{"compound": "low-density amorphous InGaZnO₄ (5.24 g/cm³)", "system": "O atom (bonded to 1 In, 1 Ga and 1 Zn; 3.55 Å from the defect) at interstitial H (charge -1; as a hydroxyl; nearest metals Zn at 2.4 Å, In at 2.6 Å, In at 3.0 Å, Ga at 3.2 Å and Ga at 3.2 Å)", "method": "DFT (r2SCAN)", "remark": "not checked against measurements; a learned potential made the glass; metals trap two of the electrons, and in HSE06 such forms are almost never as stable as charge +1; includes a lasting rearrangement of the glass; without the cell's charged background, about 0.2 eV higher per unit of positive charge; with the core hole its sign may differ", "initial-state O 1s binding energy relative to the average for oxygen in the defect-free film [eV]": 0.10, "O 1s BE shift (initial state only, same atom, defective minus pristine) [eV]": 0.04}